DFT results

crystal, symmetry, method, result
trigonal O6PoPtSr, P312, r²SCAN, electron mass (in the ab plane) 1.5 m_e; electron mass (along c) 0.86 m_e
TlFeCl4, P21/m, r²SCAN+U+rVV10, electron mass (at 3° from the normal to the bc plane) 28 m_e; electron mass (along b) 45 m_e
monoclinic MnO6WZn2, P21/c, r²SCAN+U, electron mass (at 7° from a) 1.4 m_e; electron mass (at 7° from the normal to the ab plane) 2.3 m_e; electron mass (along b) 2.7 m_e
orthorhombic CdCsGdSe3, Cmcm, r²SCAN+rVV10, electron mass (along c) 20 m_e; electron mass (along a) 32 m_e
RbTbCdTe3, Cmcm, r²SCAN+rVV10, electron mass (along a) 0.24 m_e; electron mass (along c) 1.3 m_e; electron mass (along b) 1.7 m_e
orthorhombic EuI4Rb2, Pbam, r²SCAN+rVV10, electron mass (along c) 0.30 m_e; electron mass (along a) 0.87 m_e; electron mass (along b) 0.91 m_e
Tl4PuSe4, C2/m, r²SCAN+rVV10, electron mass (along b) 4.2 m_e; electron mass (at 19° from the normal to the bc plane) 6.2 m_e; electron mass (at 19° from c) 21 m_e
triclinic Cr2Li5Mn3O10, P-1, r²SCAN+U, electron mass (at 3° from [110]) 2.3 m_e; electron mass (at 4° from [101]) 9.9 m_e; electron mass (at 23° from [1−1−1]) 48 m_e